Simulation summary

Q: What does r2SCAN meta-GGA give for Cu₃Zn(OH)₆Cl₂ (space group R3̄m, rhombohedral)?
A: The energy above hull is 0.0 meV/atom, the cohesive energy is 3.63 eV/atom and the density is 3.77 g/cm³.

Task: estimate the r2SCAN meta-GGA result for K3TaF8 (space group P63mc).
Answer: strongest infrared line 542 cm-1, strongest infrared line's intensity 650 km/mol, total infrared intensity 2479 km/mol and highest polar longitudinal frequency 634 cm-1

Q: What does r2SCAN meta-GGA give for Sr3Ga2N4 (space group C2/c) (at 300 K)?
A: The lattice thermal conductivity is 4.1 W/(m K), the isotopically pure lattice thermal conductivity is 4.1 W/(m K), the lattice thermal conductivity in 100 nm grains is 2.7 W/(m K), the lattice thermal diffusivity is 1.9 mm²/s, the isochoric heat capacity is 2.21 MJ/(m³ K) and the heat capacity weighted anharmonic linewidth percent of frequency is 2.0.

Task: estimate the r2SCAN+U result for UVO5 (space group Pbcm) (remark: without LO-TO splitting).
Answer: highest zone-center phonon 998 cm-1

Task: estimate the r2SCAN meta-GGA result for KPd₂O₃ (space group R3̄m, rhombohedral).
Answer: calculated least direct gap 0.90 eV

Task: estimate the r2SCAN meta-GGA result for ThCu₂P₂ (space group P3̄m1, trigonal) (T = 300 K).
Answer: lattice thermal conductivity 9.0 W/(m K), isotopically pure lattice thermal conductivity 9.1 W/(m K), lattice thermal conductivity in 100 nm grains 6.0 W/(m K), lattice thermal diffusivity 4.2 mm²/s, isochoric heat capacity 2.12 MJ/(m³ K) and heat capacity weighted anharmonic linewidth percent of frequency 0.86

Q: What does r2SCAN+rVV10 give for C₁₆H₁₅ (space group P1̄, triclinic)?
A: The spontaneous polarisation is 0.0 μC/cm².

Q: What does r2SCAN meta-GGA give for La₂RhN₃ (space group Immm, orthorhombic)?
A: The plasma energy is 3.8 eV, the root mean square Fermi speed is 0.46 ×10⁶ m/s, the states of both spins at Fermi level is 0.39 per eV per atom, the electron phonon coupling lambda is 0.25, the transport electron phonon coupling is 0.30 and the phonon energy below which half of the transport coupling lies is 30 meV.

Q: What does r2SCAN meta-GGA give for Dy₂OS₂ (space group Pnma, orthorhombic)?
A: The electronic permittivity is 5.60, the ionic permittivity is 10.9, the refractive index is 2.37, the birefringence is 0.153, the reflectance below the gap is 0.165 and the electronic polarisability is 14.3 Å³ per formula unit.

Q: What does r2SCAN+rVV10 and r2SCAN give for Te₂SO₇ (space group Pmn2₁, orthorhombic)?
A: The strongest infrared line is 624 cm-1, the strongest infrared line's intensity is 1360 km/mol, the total infrared intensity is 10380 km/mol and the highest polar longitudinal frequency is 1228 cm-1.

Q: What does r2SCAN meta-GGA give for Ti₂AlN MAX phase?
A: The superconducting temperature at other mu star (0.10) is 0.00 K and the superconducting temperature at other mu star (0.16) is 0.00 K.

Task: estimate the r2SCAN meta-GGA result for Na₃BiO₃ (space group I4̄3m, cubic) (remark: signs depend on the cell's orientation).
Answer: electrons' part of the Pockels coefficient (r41) 0.01 pm/V

Task: estimate the r2SCAN meta-GGA result for Ca₂ZnO₃ (space group Cmc2₁, orthorhombic).
Answer: rms displacement along one axis at 0 K (Ca) 0.047 Å, rms displacement along one axis at 0 K (Zn) 0.043 Å and rms displacement along one axis at 0 K (O) 0.058 Å

Q: What does r2SCAN+U give for CoMn(PO4)2 (space group P21/m) (at 300 K)?
A: The median free path (heat carriers) is 34 nm, the median speed (heat carriers) is 3.4 km/s and the median lifetime (heat carriers) is 9.5 ps.

Task: estimate the r2SCAN meta-GGA result for orthorhombic Nd₂TiO₅.
Answer: rms displacement along one axis at 0 K (Nd) 0.032 Å, rms displacement along one axis at 0 K (Ti) 0.038 Å and rms displacement along one axis at 0 K (O) 0.056 Å

Task: estimate the r2SCAN + spin-orbit coupling result for Cu₂Te₂Se₅ (space group C2/m, monoclinic) (remark: The undoped crystal's own electrons and holes change the coefficient by 10 μV/K or more up to 10²¹ per cm³ at 300 K, up to 10²¹ at 600 K and up to 10²¹ at 900 K, and the second set's often at heavier doping and lower temperature too. Those values hang on the overlap, and on giving electrons and holes the same relaxation time. r2SCAN can close a real gap).
Answer: undoped conductivity over relaxation time (best conducting, 300 K) 30 ×10¹⁸ per Ω m s, undoped conductivity over relaxation time (best conducting, 600 K) 40 ×10¹⁸ per Ω m s, undoped conductivity over relaxation time (best conducting, 900 K) 50 ×10¹⁸ per Ω m s, undoped conductivity over relaxation time (second, 300 K) 19 ×10¹⁸ per Ω m s, undoped conductivity over relaxation time (second, 600 K) 25 ×10¹⁸ per Ω m s and undoped conductivity over relaxation time (second, 900 K) 30 ×10¹⁸ per Ω m s

Q: What does r2SCAN + spin-orbit coupling give for electrons in KSrAsO₄·8H₂O (space group I4₁md, tetragonal)?
A: The Seebeck coefficient at 900 K (doping 1e+18 per cm³) is -560 μV/K, the Seebeck coefficient at 900 K (doping 1e+19 per cm³) is -363 μV/K and the Seebeck coefficient at 900 K (doping 1e+20 per cm³) is -177 μV/K.

Task: estimate the r2SCAN+U result for La₂Ni₂O₅ (space group P4₂/m, tetragonal) (T = 300 K).
Answer: cubic forces at classical thermal displacements percent of harmonic 15, four phonon percent of heat carrying phonons scattering 3 and tunnelling percent of conductivity 3

Task: estimate the HSE06 + spin-orbit coupling result for GaAl2Te3 (space group C2/m).
Answer: undoped carriers of each sign (900 K) 8.5e+14 per cm³

Task: estimate the HSE06 + spin-orbit coupling result for Y₂MgGe₂ (space group P4/mbm, tetragonal).
Answer: undoped conductivity over relaxation time (a, 300 K) 120 ×10¹⁸ per Ω m s, undoped conductivity over relaxation time (a, 600 K) 120 ×10¹⁸ per Ω m s, undoped conductivity over relaxation time (a, 900 K) 120 ×10¹⁸ per Ω m s, undoped conductivity over relaxation time (c, 300 K) 230 ×10¹⁸ per Ω m s, undoped conductivity over relaxation time (c, 600 K) 230 ×10¹⁸ per Ω m s and undoped conductivity over relaxation time (c, 900 K) 230 ×10¹⁸ per Ω m s

Q: What does r2SCAN + spin-orbit coupling give for ZrRhP (space group Pnma, orthorhombic) (remark: The undoped crystal's own electrons and holes change the coefficient by 10 μV/K or more up to 10²¹ per cm³ at 300 K, up to 10²¹ at 600 K and up to 10²¹ at 900 K, and the second set's often at heavier doping and lower temperature too. Those values, of which some even have their sign reversed, hang on the overlap, and on giving electrons and holes the same relaxation time. r2SCAN can close a real gap. HSE06 gives these bands no gap)?
A: The undoped Seebeck coefficient (c, 300 K) is 8 μV/K, the undoped Seebeck coefficient (c, 600 K) is -14 μV/K and the undoped Seebeck coefficient (c, 900 K) is -27 μV/K.

Task: estimate the r2SCAN meta-GGA result for MgGa₂GeN₄ (space group I4̄2m, tetragonal).
Answer: largest longitudinal e 0.55 C/m², largest longitudinal d 1.9 pC/N, largest shear d 4.2 pC/N, size of hydrostatic d 0.0 pC/N, largest longitudinal g 22.5 mV m/N and largest thickness coupling k2 1.0 %

Q: What does r2SCAN+U give for Mn-cordierite (Mn₂Al₄Si₅O₁₈) (T = 600 K)?
A: The median free path (heat carriers) is 25 nm, the median speed (heat carriers) is 3.7 km/s and the median lifetime (heat carriers) is 6.4 ps.

Task: estimate the HSE06 + spin-orbit coupling result for holes in Cu₂ZnSiSe₂S₂ (space group C2, monoclinic).
Answer: Seebeck coefficient at 900 K (doping 1e+18 per cm³) 746 μV/K, Seebeck coefficient at 900 K (doping 1e+19 per cm³) 548 μV/K, Seebeck coefficient at 900 K (doping 1e+20 per cm³) 354 μV/K and Seebeck coefficient at 900 K (doping 1e+21 per cm³) 181 μV/K